DFT results

Sc-Cu-In compound ScCu9In2 in No. 166
functional: r2SCAN
mean Sc Bader volume: 11.7 Å³
mean Cu Bader volume: 13.4 Å³
mean In Bader volume: 18.3 Å³

NiAl2O4 in Cm
functional: r2SCAN+U
mean Ni Bader volume: 8.7 Å³
mean Al Bader volume: 3.4 Å³
mean O Bader volume: 12.5 Å³

Ca-Pd-Cd compound CaPdCd in No. 62
functional: r2SCAN
mean Ca Bader volume: 14.5 Å³
mean Pd Bader volume: 28.4 Å³
mean Cd Bader volume: 24.0 Å³

SrNi9P5 (strontium nickel phosphide) in No. 194
functional: r2SCAN
mean Sr Bader volume: 18.2 Å³
mean Ni Bader volume: 11.1 Å³
mean P Bader volume: 15.0 Å³

Li2AgI3 in Cc
functional: r2SCAN+rVV10
mean Li Bader volume: 4.1 Å³
mean Ag Bader volume: 25.6 Å³
mean I Bader volume: 54.0 Å³

La2Ir4InAs3 (lanthanum iridium indium arsenide) in No. 115
functional: r2SCAN
mean La Bader volume: 20.2 Å³
mean Ir Bader volume: 21.3 Å³
mean In Bader volume: 16.8 Å³
mean As Bader volume: 17.0 Å³

La7AuBr12 in P-1
functional: r2SCAN+rVV10
mean La Bader volume: 24.1 Å³
mean Au Bader volume: 39.1 Å³
mean Br Bader volume: 39.7 Å³

Ca2Rh5Si4 in Fmmm
functional: r2SCAN
mean Ca Bader volume: 13.6 Å³
mean Rh Bader volume: 21.1 Å³
mean Si Bader volume: 13.6 Å³

Ba-Au-Zn-Ga compound BaAuZn2Ga in No. 107
functional: r2SCAN
mean Ba Bader volume: 25.9 Å³
mean Au Bader volume: 28.3 Å³
mean Zn Bader volume: 17.7 Å³
mean Ga Bader volume: 21.6 Å³

Ba-Ga-Al compound Ba2Ga2Al in No. 12
functional: r2SCAN
mean Ba Bader volume: 30.5 Å³
mean Ga Bader volume: 32.6 Å³
mean Al Bader volume: 22.6 Å³

Yb3Cu4Ge4 (ytterbium copper germanide) in No. 71
functional: r2SCAN
mean Yb Bader volume: 15.4 Å³
mean Cu Bader volume: 14.8 Å³
mean Ge Bader volume: 21.5 Å³

La-Cu-Ga compound LaCuGa in No. 62
functional: r2SCAN
mean La Bader volume: 23.0 Å³
mean Cu Bader volume: 18.3 Å³
mean Ga Bader volume: 21.3 Å³

Sn in No. 194
functional: r2SCAN
mean Sn Bader volume: 27.1 Å³

MnBPO in Pmc21
functional: r2SCAN
mean Mn Bader volume: 13.0 Å³
mean B Bader volume: 3.8 Å³
mean P Bader volume: 20.9 Å³
mean O Bader volume: 12.2 Å³

W-Rh-Ir compound W2RhIr9 in No. 123
functional: r2SCAN
mean W Bader volume: 11.8 Å³
mean Rh Bader volume: 13.2 Å³
mean Ir Bader volume: 15.1 Å³

Ti-Rh-Zn compound Ti3Rh2Zn in No. 123
functional: r2SCAN
mean Ti Bader volume: 10.2 Å³
mean Rh Bader volume: 20.5 Å³
mean Zn Bader volume: 17.7 Å³